Relaxed structures from a DFT study of interstitial O near the interface of SiO2 on Si0.5Ge0.5(001) strained to Si

They can include metastable forms and reference structures, such as a clean host or a free molecule. Learned potentials proposed many of the starting structures, and made any amorphous part.

A periodic cell (Ge44H6O70Si89), relaxed in r2SCAN:
209
Lattice="10.8886 0 0 0 10.8886 0 0.5626 0.159 30.5215" pbc="T T T"
O 2.856 8.158 0.122
O 8.378 2.668 0.248
Si 4.379 4.143 0.624
Si 1.677 7.085 0.564
Si 3.93 9.319 0.611
Si 1.295 1.26 0.687
Si 9.132 9.102 0.74
Si 7.28 1.543 0.754
Si 9.432 3.793 0.843
Si 7.49 7.354 0.757
Si 2.787 5.4 1.856
Ge 0.136 8.238 1.949
Ge 5.613 8.24 1.94
Ge 5.719 2.808 2.037
Si 8.303 5.506 1.998
Si 2.802 10.893 1.972
Si 8.28 10.828 2.109
Ge 0.103 2.653 2.174
Ge 4.212 1.399 3.341
Ge 4.199 6.771 3.293
Si 1.532 4.101 3.396
Ge 9.713 6.808 3.422
Si 1.488 9.568 3.407
Si 7.014 4.17 3.468
Si 6.878 9.567 3.479
Ge 9.62 1.278 3.551
Si 2.88 8.197 4.721
Si 2.896 2.782 4.78
Si 8.327 2.785 4.848
Ge 0.183 5.429 4.849
Ge 5.556 5.452 4.825
Si 8.312 8.213 4.79
Ge 5.535 0.033 4.861
Ge 0.154 10.826 4.916
Ge 1.56 1.399 6.215
Ge 6.968 1.42 6.242
Si 4.2 4.104 6.234
Si 9.677 4.097 6.243
Ge 6.981 6.843 6.214
Ge 1.583 6.856 6.213
Si 4.157 9.527 6.2
Si 9.62 9.511 6.266
Ge 0.178 2.777 7.644
Si 8.323 5.44 7.61
Si 2.886 5.457 7.637
Ge 0.167 8.214 7.645
Ge 5.584 8.24 7.615
Si 2.856 10.873 7.618
Si 8.304 10.899 7.637
Ge 5.601 2.806 7.658
Ge 4.2 1.375 9.005
Ge 9.65 1.402 9.048
Si 1.56 4.117 9.038
Ge 9.669 6.806 9.024
Si 6.952 9.577 9.031
Si 7.019 4.127 9.054
Ge 4.236 6.832 9.061
Si 1.526 9.577 9.061
Si 2.924 2.79 10.416
Ge 11.035 5.403 10.444
Si 2.873 8.23 10.442
Si 8.314 8.221 10.373
Ge 5.586 10.928 10.447
Ge 11.052 0.053 10.477
Si 8.327 2.787 10.484
Ge 5.673 5.463 10.474
Si 4.314 4.063 11.828
Ge 1.561 6.782 11.822
Si 4.195 9.6 11.832
Si 9.58 9.589 11.766
Ge 6.953 1.427 11.901
Ge 1.578 1.484 11.868
Si 9.664 4.112 11.911
Ge 7.083 6.856 11.891
Ge 10.925 8.184 13.067
Si 2.993 5.388 13.17
Ge 5.644 8.295 13.174
Si 8.266 10.876 13.247
Si 2.891 0.075 13.251
Ge 11.091 2.85 13.336
Ge 5.629 2.816 13.418
Si 8.386 5.45 13.374
Si 1.439 9.517 14.36
Ge 4.315 6.847 14.511
Ge 9.649 1.353 14.601
Si 1.674 4.215 14.7
Si 6.921 9.567 14.704
Ge 4.199 1.382 14.808
Ge 9.724 6.904 14.759
Si 7.043 4.189 14.868
Si 2.625 8.024 15.652
Ge 0.932 6.234 15.808
Si 10.934 10.65 15.82
Si 8.47 2.75 16.144
Si 8.232 8.214 16.116
Si 3.029 2.935 16.212
Ge 5.672 5.713 16.186
Ge 5.524 10.797 16.237
O 1.198 0.609 16.623
Si 3.775 9.336 17.287
Si 9.45 9.692 17.38
Si 7.313 1.119 17.465
Si 4.127 4.516 17.458
O 2.387 2.437 17.693
Si 0.972 1.65 17.834
Ge 6.885 7.143 17.782
Si 10.143 3.195 17.87
O 8.449 10.897 17.928
Si 1.257 5.667 18.006
H 2.882 10.261 18.029
O 2.844 5.284 18.168
O 11.045 4.511 18.316
O 5.044 3.889 18.646
O 10.097 8.923 18.688
O 6.813 1.922 18.803
Si 5.214 8.445 18.857
O 1.031 6.948 18.982
H 9.397 2.83 19.089
O 0.695 0.81 19.195
Si 6.346 3.346 19.419
O 7.565 4.432 19.404
O 9.465 6.48 19.579
Si 10.59 7.647 19.575
O 5.742 9.81 19.629
Si 7.918 6.009 19.683
O 4.708 7.43 20.059
Si 11.073 1.063 20.712
O 9.456 0.979 20.945
O 5.887 3.105 20.936
O 0.716 2.518 21.146
O 10.98 8.163 21.055
Si 5.635 10.339 21.162
O 4.725 0.767 21.326
O 7.606 6.282 21.263
O 3.295 2.92 21.532
O 0.818 10.721 21.555
Si 4.513 7.622 21.663
O 7.126 10.688 21.651
Si 4.76 2.317 21.781
O 1.603 4.903 21.88
O 2.984 7.239 22.038
O 4.92 9.154 22.021
Si 8.613 0.186 22.097
Si 1.805 3.285 22.056
Si 10.977 9.388 22.111
O 9.418 9.711 22.427
O 5.441 6.639 22.538
Si 6.94 6.081 22.725
Si 2.321 5.996 22.835
O 6.97 4.527 23.194
O 5.228 2.49 23.323
O 8.551 1.088 23.431
O 0.857 9.018 23.47
O 1.521 2.775 23.561
O 3.484 5.173 23.606
O 7.633 6.954 23.901
O 1.335 6.523 23.997
Si 6.198 3.481 24.168
H 1.957 3.197 24.308
Si 0.657 7.866 24.577
O 9.994 7.565 24.762
Si 8.079 1.219 24.965
O 7.185 2.565 25.059
O 5.326 4.354 25.212
Si 3.909 5.109 25.156
Si 8.53 7.153 25.231
O 7.234 10.776 25.391
O 2.734 4.209 25.823
O 4.034 6.581 25.802
O 9.382 1.423 25.908
O 8.609 5.747 26.048
O 1.277 8.333 25.979
O 7.985 8.349 26.189
O 5.466 8.82 26.178
H 2.689 10.433 26.198
Si 6.91 9.545 26.405
O 0.781 2.664 26.658
Si 4.583 7.651 26.892
Si 2.115 9.317 26.958
Si 10.17 2.191 27.09
Si 2.05 3.544 27.124
O 9.355 3.55 27.465
Si 8.961 5.128 27.502
O 3.316 8.394 27.579
O 3.15 2.598 27.831
O 5.31 4.148 27.925
O 6.937 10.178 27.903
O 5.481 6.819 27.965
O 1.654 4.743 28.12
O 10.206 5.985 28.132
O 1.142 9.92 28.104
O 5.41 1.45 28.247
O 10.336 1.118 28.299
O 7.639 5.291 28.415
Si 4.594 2.816 28.521
Si 6.045 5.437 28.601
Si 6.184 0.228 28.986
Si 0.589 5.529 29.04
Si 11.021 10.744 29.064
O 9.911 9.727 29.677
O 1.397 6.74 29.753
H 7.751 7.281 29.848
O 5.121 10.203 29.803
O 7.267 0.91 29.967
O 4.439 3.12 30.108
O 10.896 4.495 30.124
H 2.418 2.316 30.2
O 5.719 5.408 30.196
O 0.908 0.371 30.381

A periodic cell (Ge44H6O70Si89), relaxed in r2SCAN:
209
Lattice="10.8886 0 0 0 10.8886 0 0.5626 0.159 30.5215" pbc="T T T"
O 2.857 8.144 0.141
O 8.375 2.651 0.248
Si 4.377 4.139 0.631
Si 1.684 7.07 0.59
Si 3.933 9.306 0.623
Si 1.31 1.222 0.71
Si 7.485 7.334 0.744
Si 9.122 9.089 0.727
Si 7.274 1.532 0.76
Si 9.444 3.769 0.828
Si 2.781 5.379 1.875
Ge 5.609 8.207 1.939
Ge 5.699 2.78 2.038
Si 8.295 5.478 1.977
Ge 0.116 8.211 1.954
Si 2.801 10.857 2
Si 8.261 10.8 2.108
Ge 0.098 2.62 2.169
Ge 4.19 6.745 3.304
Ge 4.201 1.368 3.357
Si 1.513 4.063 3.401
Ge 9.687 6.769 3.419
Si 1.471 9.53 3.421
Ge 9.607 1.242 3.543
Si 7.001 4.141 3.456
Si 6.862 9.531 3.481
Si 2.849 8.147 4.736
Si 2.866 2.738 4.79
Si 8.296 2.736 4.833
Ge 0.13 5.363 4.85
Ge 5.535 5.405 4.823
Si 8.281 8.164 4.792
Ge 0.122 10.782 4.919
Ge 5.505 10.868 4.867
Ge 1.521 1.352 6.222
Ge 6.944 1.369 6.231
Si 4.173 4.057 6.233
Ge 1.535 6.781 6.198
Ge 6.944 6.795 6.219
Si 4.124 9.48 6.215
Si 9.618 4.028 6.259
Si 9.591 9.456 6.265
Ge 5.562 2.736 7.645
Si 2.83 5.389 7.628
Si 8.248 5.367 7.624
Ge 11.008 8.125 7.631
Ge 5.54 8.177 7.63
Si 2.798 10.811 7.627
Si 8.262 10.837 7.629
Ge 11.008 2.702 7.662
Ge 4.152 1.319 8.992
Si 1.505 4.048 9.04
Ge 9.614 6.722 9.017
Si 6.92 9.52 9.033
Ge 9.605 1.298 9.07
Si 6.922 4.064 9.078
Ge 4.142 6.785 9.052
Si 1.475 9.47 9.05
Si 2.833 2.685 10.412
Ge 11.012 5.364 10.45
Si 8.257 8.124 10.367
Ge 5.51 10.845 10.426
Si 8.283 2.726 10.46
Ge 5.482 5.371 10.477
Si 2.819 8.176 10.488
Ge 10.971 10.748 10.482
Ge 1.558 1.246 11.809
Ge 6.873 1.366 11.824
Ge 6.907 6.798 11.802
Si 9.553 9.374 11.843
Si 4.065 4.037 11.882
Si 9.656 4.033 11.866
Ge 1.494 6.749 11.895
Si 4.155 9.543 11.886
Si 8.143 10.728 13.112
Ge 11.086 2.625 13.186
Si 8.26 5.416 13.164
Ge 5.539 8.193 13.239
Ge 5.484 2.76 13.269
Ge 10.931 8.053 13.322
Si 2.741 5.325 13.37
Si 2.86 10.855 13.366
Ge 9.575 1.155 14.36
Si 6.951 4.105 14.568
Ge 4.213 6.766 14.649
Si 1.468 9.418 14.657
Si 6.888 9.528 14.686
Ge 4.166 1.463 14.822
Si 1.376 3.936 14.807
Ge 9.489 6.665 14.786
Si 8.462 2.756 15.702
Si 10.94 10.815 15.848
Ge 10.135 4.546 15.898
Ge 5.913 5.686 16.045
Si 2.766 8.04 16.053
Si 8.293 8.271 16.109
Ge 5.655 10.97 16.174
Si 3.082 3.066 16.332
O 0.815 1.218 16.505
Si 4.011 9.582 17.334
Si 7.481 1.29 17.353
Si 9.53 9.798 17.361
Si 4.42 4.699 17.452
O 8.511 0.114 17.845
O 2.625 2.328 17.775
Ge 6.995 7.195 17.778
Si 1.022 2.027 17.889
O 1.322 5.208 17.934
Si 2.142 6.591 17.857
Si 10.968 4.154 18.007
H 3.049 10.504 18.005
O 3.638 5.987 18.153
O 7.064 2.083 18.71
O 5.239 3.974 18.654
O 10.117 9.085 18.721
O 1.369 7.521 18.949
Si 5.389 8.581 18.891
O 0.509 1.056 19.087
H 10.215 4.223 19.265
Si 6.573 3.46 19.393
O 7.799 4.535 19.39
O 9.748 6.582 19.484
Si 10.781 7.85 19.54
Si 8.175 6.113 19.651
O 5.995 9.905 19.684
O 4.846 7.605 20.096
Si 11.121 1.26 20.671
O 6.119 3.155 20.903
O 9.531 1.275 21.035
O 0.923 2.664 21.05
O 11.062 8.276 21.071
O 7.861 6.363 21.244
Si 5.769 10.488 21.184
O 4.798 0.888 21.266
O 3.492 3.13 21.442
O 0.874 10.862 21.424
Si 4.918 2.44 21.716
Si 4.686 7.771 21.697
O 7.202 10.966 21.721
O 1.753 5.058 21.836
Si 1.993 3.44 21.98
Si 8.708 0.396 22.136
O 3.157 7.393 22.077
O 5.089 9.302 22.071
Si 11.045 9.552 22.057
O 9.485 9.883 22.335
O 5.642 6.753 22.503
Si 7.137 6.176 22.693
Si 2.437 6.15 22.821
O 7.102 4.63 23.199
O 5.348 2.607 23.272
O 0.895 9.215 23.441
O 8.691 1.184 23.535
O 1.711 2.874 23.464
O 3.563 5.309 23.622
O 1.398 6.7 23.921
O 7.843 7.045 23.863
H 2.113 3.283 24.238
Si 6.294 3.587 24.154
Si 0.763 8.047 24.545
O 10.127 7.73 24.872
Si 8.104 1.285 25.028
O 7.236 2.652 25.077
O 5.399 4.448 25.192
Si 3.964 5.17 25.171
Si 8.653 7.253 25.246
O 7.221 10.848 25.399
O 2.79 4.227 25.792
O 4.038 6.614 25.876
O 1.485 8.52 25.89
O 9.363 1.432 26.03
O 8.707 5.838 26.053
O 8.024 8.426 26.178
O 5.496 8.835 26.178
Si 6.923 9.594 26.399
H 2.836 10.611 26.382
O 0.801 2.687 26.623
Si 4.613 7.694 26.939
Si 2.216 9.436 27.003
Si 10.208 2.237 27.14
Si 2.068 3.575 27.085
O 9.415 3.616 27.482
Si 8.996 5.187 27.51
O 3.373 8.468 27.64
O 3.15 2.629 27.817
O 5.31 4.172 27.926
O 6.929 10.204 27.905
O 5.502 6.854 28.012
O 1.642 4.778 28.065
O 1.143 9.943 28.105
O 10.209 6.043 28.195
O 5.395 1.465 28.26
O 10.415 1.192 28.371
O 7.644 5.312 28.381
Si 4.588 2.839 28.519
Si 6.057 5.452 28.612
Si 6.169 0.239 28.994
Si 0.605 5.528 29.049
Si 11.037 10.757 29.09
O 9.904 9.744 29.67
O 1.428 6.715 29.773
H 7.735 7.275 29.836
O 5.115 10.208 29.817
O 7.26 0.915 29.967
O 4.413 3.142 30.102
O 10.927 4.458 30.11
H 2.435 2.251 30.199
O 5.748 5.392 30.21
O 0.926 0.308 30.432

A periodic cell (Ge44H6O70Si89), relaxed in r2SCAN:
209
Lattice="10.8886 0 0 0 10.8886 0 0.5626 0.159 30.5215" pbc="T T T"
O 2.859 8.152 0.133
O 8.38 2.662 0.252
Si 4.383 4.135 0.644
Si 1.684 7.08 0.583
Si 3.936 9.311 0.622
Si 1.315 1.234 0.711
Si 9.137 9.094 0.744
Si 7.283 1.538 0.762
Si 9.448 3.777 0.838
Si 7.497 7.344 0.756
Si 2.787 5.389 1.87
Ge 5.618 8.223 1.941
Si 8.311 5.493 1.991
Ge 0.137 8.229 1.963
Si 2.816 10.875 1.999
Ge 5.721 2.797 2.051
Si 8.278 10.815 2.112
Ge 0.105 2.631 2.178
Ge 4.199 6.76 3.302
Ge 4.217 1.388 3.359
Si 1.527 4.082 3.4
Ge 9.709 6.792 3.426
Si 1.489 9.555 3.426
Si 7.019 4.161 3.47
Si 6.876 9.551 3.481
Ge 9.616 1.261 3.555
Si 2.875 8.177 4.736
Si 2.887 2.767 4.789
Si 8.32 2.766 4.849
Ge 0.168 5.401 4.85
Ge 5.554 5.436 4.829
Si 8.304 8.194 4.793
Ge 0.145 10.812 4.927
Ge 5.532 10.899 4.867
Ge 1.543 1.39 6.225
Ge 6.962 1.399 6.242
Si 4.193 4.088 6.237
Si 9.659 4.073 6.25
Ge 1.567 6.822 6.21
Ge 6.97 6.829 6.221
Si 4.152 9.514 6.211
Si 9.611 9.489 6.271
Si 2.868 5.432 7.639
Si 8.299 5.412 7.613
Ge 0.15 8.175 7.64
Ge 5.574 8.223 7.629
Si 2.835 10.856 7.619
Si 8.29 10.876 7.639
Ge 0.156 2.762 7.662
Ge 5.586 2.778 7.654
Ge 4.174 1.364 9.002
Ge 9.649 6.769 9.024
Si 1.512 9.534 9.047
Si 6.947 9.56 9.046
Ge 9.633 1.367 9.057
Si 1.54 4.104 9.054
Si 6.986 4.102 9.056
Ge 4.201 6.821 9.056
Si 2.881 2.757 10.426
Si 8.303 8.178 10.378
Ge 5.542 10.9 10.437
Si 8.306 2.767 10.475
Ge 5.606 5.432 10.46
Ge 11.036 5.41 10.469
Si 2.856 8.217 10.46
Ge 11.029 10.866 10.46
Ge 1.567 1.373 11.845
Si 4.206 4.093 11.838
Si 9.595 9.507 11.784
Ge 6.89 1.418 11.863
Si 9.668 4.081 11.887
Ge 1.533 6.816 11.878
Ge 7.007 6.832 11.854
Si 4.174 9.582 11.863
Si 8.187 10.793 13.133
Ge 10.973 8.217 13.222
Ge 5.591 8.251 13.205
Ge 11.077 2.731 13.264
Ge 5.529 2.819 13.347
Si 2.914 5.416 13.255
Si 8.344 5.445 13.274
Si 2.878 10.916 13.323
Ge 9.588 1.218 14.435
Ge 4.274 6.852 14.627
Si 1.476 9.528 14.615
Si 1.63 4.049 14.661
Si 6.994 4.162 14.693
Ge 9.653 6.843 14.714
Si 6.93 9.533 14.682
Ge 4.185 1.409 14.835
Si 8.35 2.643 15.851
Si 10.898 10.8 15.901
Ge 0.299 5.466 15.978
Si 2.826 8.192 15.967
Ge 5.819 5.704 16.126
Si 8.276 8.234 16.115
Ge 5.646 10.9 16.175
Si 3.029 2.971 16.28
O 0.774 1.189 16.587
Si 9.758 4.002 17.081
Si 7.342 1.2 17.404
Si 4.244 4.605 17.389
Si 1.84 6.609 17.384
Si 4.008 9.618 17.355
Si 9.443 9.762 17.408
H 8.805 4.909 17.73
O 2.353 2.59 17.783
Ge 6.954 7.154 17.815
O 3.059 5.637 17.903
O 8.435 10.969 17.925
Si 0.865 1.98 17.983
H 3.069 10.578 18.009
O 10.634 3.132 18.172
O 6.832 2.065 18.687
O 5.055 4.052 18.694
O 1.11 7.231 18.698
O 9.987 8.97 18.746
Si 5.33 8.537 18.905
O 0.612 0.944 19.186
Si 6.343 3.415 19.434
O 9.636 6.415 19.536
Si 10.662 7.679 19.482
O 7.58 4.458 19.596
Si 8.056 6.02 19.726
O 5.949 9.807 19.764
O 4.692 7.52 20.035
Si 11.03 1.109 20.729
O 5.851 3.022 20.903
O 9.418 1.021 20.977
O 11.115 8.126 20.97
O 0.683 2.537 21.223
O 7.803 6.381 21.307
Si 5.681 10.336 21.277
O 4.687 0.711 21.373
O 0.797 10.722 21.485
O 3.272 2.882 21.552
Si 4.551 7.613 21.652
Si 4.737 2.275 21.788
O 1.627 4.903 21.922
O 7.101 10.798 21.868
Si 10.997 9.355 22.015
Si 8.656 0.165 22.139
Si 1.803 3.285 22.106
O 3.032 7.226 22.051
O 4.978 9.118 22.095
O 9.412 9.625 22.253
O 5.507 6.569 22.418
Si 7.017 6.084 22.699
Si 2.36 5.997 22.861
O 7.031 4.515 23.131
O 5.243 2.495 23.312
O 0.832 9.017 23.408
O 8.784 0.954 23.537
O 1.543 2.785 23.617
O 3.528 5.175 23.625
O 7.604 6.943 23.943
O 1.376 6.549 24.013
Si 6.256 3.475 24.117
H 2.011 3.195 24.352
Si 0.656 7.891 24.546
O 9.996 7.561 24.734
Si 8.146 1.185 24.996
O 7.267 2.542 24.961
O 5.406 4.348 25.187
Si 3.975 5.086 25.166
Si 8.542 7.154 25.243
O 7.243 10.778 25.413
O 2.807 4.177 25.838
O 4.084 6.555 25.819
O 1.266 8.403 25.937
O 9.378 1.404 26.02
O 8.641 5.754 26.067
O 8.008 8.352 26.205
O 5.482 8.814 26.197
H 2.722 10.462 26.219
Si 6.924 9.542 26.422
O 0.792 2.683 26.669
Si 4.593 7.646 26.905
Si 2.122 9.337 26.945
Si 2.07 3.553 27.133
Si 10.196 2.208 27.15
O 9.378 3.568 27.509
Si 8.97 5.141 27.53
O 3.303 8.382 27.556
O 3.141 2.599 27.872
O 5.298 4.155 27.937
O 6.941 10.173 27.921
O 5.474 6.829 28.004
O 1.66 4.777 28.095
O 1.149 9.927 28.1
O 10.201 6.005 28.176
O 5.412 1.452 28.254
O 10.399 1.16 28.375
O 7.632 5.296 28.419
Si 4.595 2.815 28.539
Si 6.041 5.439 28.62
Si 6.183 0.227 28.996
Si 0.6 5.529 29.05
Si 11.05 10.74 29.09
O 9.925 9.728 29.684
O 1.405 6.732 29.775
H 7.754 7.279 29.847
O 5.117 10.206 29.814
O 7.265 0.91 29.976
O 4.449 3.111 30.127
O 10.927 4.467 30.121
H 2.431 2.286 30.217
O 5.727 5.399 30.216
O 0.953 0.312 30.418

A periodic cell (Ge44H6O70Si89, charge -2), relaxed in r2SCAN:
209
Lattice="10.8886 0 0 0 10.8886 0 0.5626 0.159 30.5215" pbc="T T T"
O 2.871 8.161 0.128
O 8.382 2.672 0.257
Si 4.413 4.139 0.647
Si 1.699 7.09 0.596
Si 3.936 9.326 0.632
Si 1.323 1.256 0.714
Si 9.149 9.108 0.747
Si 7.29 1.549 0.783
Si 9.446 3.791 0.849
Si 7.514 7.355 0.758
Si 2.812 5.395 1.865
Ge 5.632 8.235 1.936
Si 8.319 5.503 2.001
Ge 0.15 8.236 1.967
Si 2.814 10.881 2.002
Ge 5.73 2.798 2.067
Si 8.296 10.822 2.12
Ge 0.118 2.651 2.177
Ge 4.225 6.763 3.3
Ge 4.231 1.377 3.364
Si 1.553 4.087 3.399
Ge 9.731 6.79 3.43
Si 1.505 9.553 3.432
Si 7.037 4.161 3.479
Si 6.897 9.551 3.483
Ge 9.643 1.265 3.557
Si 2.897 8.173 4.734
Si 2.904 2.759 4.786
Ge 5.575 5.436 4.833
Si 8.326 8.19 4.793
Si 8.342 2.761 4.851
Ge 0.197 5.402 4.855
Ge 0.17 10.812 4.931
Ge 5.554 10.893 4.874
Ge 1.577 1.379 6.232
Ge 6.99 1.391 6.248
Si 4.216 4.073 6.227
Si 9.689 4.06 6.248
Ge 1.601 6.82 6.215
Ge 7 6.821 6.223
Si 4.18 9.498 6.214
Si 9.641 9.481 6.266
Si 2.902 5.415 7.632
Si 8.331 5.398 7.61
Ge 0.179 8.171 7.642
Ge 5.602 8.205 7.633
Si 2.872 10.839 7.626
Si 8.327 10.861 7.637
Ge 0.183 2.744 7.661
Ge 5.605 2.766 7.653
Ge 4.218 1.335 9.014
Si 1.574 4.086 9.04
Si 7.014 4.085 9.047
Ge 9.684 6.753 9.017
Si 6.991 9.538 9.039
Ge 9.674 1.34 9.061
Ge 4.247 6.78 9.057
Si 1.552 9.516 9.053
Si 2.909 2.736 10.414
Si 8.333 8.149 10.379
Si 2.897 8.174 10.445
Ge 5.607 10.872 10.441
Si 8.33 2.743 10.455
Ge 5.658 5.407 10.481
Ge 11.072 5.391 10.45
Ge 11.077 10.851 10.477
Si 4.248 4.045 11.832
Si 4.24 9.521 11.829
Si 9.64 9.463 11.778
Ge 1.619 1.365 11.859
Ge 6.959 1.389 11.878
Si 9.682 4.067 11.851
Ge 1.578 6.77 11.867
Ge 7.059 6.811 11.891
Si 8.271 10.764 13.15
Ge 11.089 2.757 13.226
Si 2.969 5.379 13.243
Ge 5.614 8.199 13.243
Ge 11.032 8.181 13.205
Ge 5.568 2.766 13.346
Si 8.407 5.412 13.305
Si 2.962 10.851 13.261
Ge 9.683 1.201 14.445
Si 1.607 9.443 14.545
Si 1.662 4.026 14.631
Si 7.006 4.134 14.69
Ge 4.231 6.847 14.659
Ge 9.745 6.818 14.744
Si 6.981 9.519 14.681
Ge 4.23 1.332 14.806
Si 8.316 2.543 15.813
Si 0.371 10.945 15.807
O 1.462 1.236 16.038
Ge 0.39 5.442 16.024
Si 2.597 7.942 16.011
Ge 5.713 5.59 16.125
Si 8.405 8.276 16.087
Si 2.633 2.515 16.195
Ge 5.645 10.804 16.218
Si 9.88 3.751 16.932
Si 4.102 4.241 17.248
Si 3.884 9.452 17.234
Si 9.703 9.841 17.325
Si 7.405 1.1 17.417
Ge 6.93 7.172 17.704
O 2.146 2.63 17.824
H 9.12 4.528 17.929
H 3.022 10.467 17.922
O 8.576 10.921 17.888
O 3.102 5.365 17.988
Si 1.505 5.613 18.149
Si 0.639 2.961 18.337
O 5.06 3.685 18.475
O 10.227 8.963 18.634
O 7.006 1.943 18.773
Si 5.289 8.541 18.823
O 1.157 6.999 18.925
O 0.894 4.402 19.111
O 11.013 1.696 19.228
Si 6.347 3.309 19.343
O 7.477 4.476 19.496
O 9.53 6.473 19.471
Si 10.666 7.637 19.464
Si 7.954 6.042 19.616
O 5.847 9.845 19.72
O 4.771 7.488 20.009
Si 10.751 1.34 20.761
O 5.781 3.049 20.837
O 10.99 8.127 20.981
O 9.158 1.208 21.08
O 0.534 10.795 21.148
O 7.705 6.378 21.222
Si 5.525 10.386 21.21
O 4.541 0.776 21.31
O 3.163 2.971 21.521
O 0.498 2.542 21.608
Si 4.52 7.635 21.594
Si 4.637 2.343 21.709
O 2.998 7.193 21.93
Si 10.831 9.463 21.853
O 6.903 10.849 21.916
O 4.801 9.178 22.026
Si 8.461 0.212 22.149
O 1.487 4.924 22.104
O 9.242 9.683 22.12
Si 1.747 3.313 22.247
O 5.488 6.696 22.49
Si 6.993 6.138 22.646
Si 2.295 6.087 22.867
O 6.969 4.572 23.105
O 5.151 2.572 23.245
O 0.705 9.263 23.267
O 8.682 0.872 23.604
O 3.464 5.294 23.664
O 1.728 2.782 23.773
O 7.699 6.969 23.862
O 1.37 6.809 23.974
Si 6.179 3.523 24.059
H 2.223 3.25 24.45
Si 0.642 8.167 24.443
O 10.008 7.802 24.772
O 7.182 2.581 24.913
Si 8.054 1.226 25.029
O 5.358 4.391 25.162
Si 3.944 5.153 25.181
Si 8.572 7.246 25.189
O 7.135 10.853 25.509
O 1.336 8.755 25.766
O 2.792 4.236 25.874
O 4.064 6.601 25.866
O 9.299 1.49 26.033
O 8.742 5.849 26.015
O 7.922 8.381 26.163
O 5.409 8.873 26.277
H 2.877 10.65 26.419
Si 6.867 9.572 26.464
O 0.772 2.704 26.702
Si 2.142 9.497 26.948
Si 4.524 7.692 26.963
Si 10.153 2.268 27.156
Si 2.057 3.576 27.151
O 9.368 3.652 27.496
Si 8.985 5.233 27.49
O 3.204 8.413 27.568
O 3.149 2.625 27.866
O 5.307 4.184 27.928
O 6.945 10.159 27.979
O 1.649 4.792 28.121
O 5.389 6.871 28.073
O 1.095 10.016 28.068
O 5.427 1.473 28.242
O 10.209 6.067 28.187
O 7.611 5.41 28.319
O 10.325 1.215 28.384
Si 4.608 2.839 28.529
Si 6.031 5.48 28.614
Si 6.177 0.249 29.017
Si 0.592 5.558 29.068
Si 11.008 10.803 29.089
O 9.913 9.762 29.685
O 1.409 6.75 29.789
H 7.784 7.284 29.847
O 5.085 10.247 29.818
O 7.255 0.934 29.993
O 4.472 3.128 30.115
O 10.902 4.489 30.116
H 2.466 2.293 30.223
O 5.786 5.386 30.217
O 0.931 0.373 30.401
